Simulation summary

Compound	System	Theory	Remark	Change in E_ads with respect to the pristine surface (positive = less strongly bound) [eV]
Ru(CO)₃(ads) on O-precovered Ru(0001) with an O areal density of 12.6 × 10^14 cm⁻²	supercell area of 1.59 nm²	r2SCAN+rVV10//rev-vdW-DF2	the same calculation in rev-vdW-DF2 missed its lab check on clean surfaces; the clean surface's cell may differ in width; it binds differently on the clean surface	1.77